First-principles data

compound	case	method	remark	Bader charge of the reacting W atom at the transition state [e]	Bader charge of the reacting Ru atom at the transition state [e]	Bader charge of the reacting C atom at the transition state [e]
clean W(110) surface	reaction Ru(tmm)(CO)3 → Ru(tmm)(CO)2* + CO* (Ru(tmm)(CO)3 = tricarbonyl(trimethylenemethane)ruthenium) at a full inhibitor layer of pyridine (bound by pyridine → C5H4N* + ½ H2; 4.7 per nm²), 1.48 nm² surface unit cell	r2SCAN+rVV10	an unconfirmed saddle; the inhibitors move aside, over an unknown barrier	0.27	0.82	1.14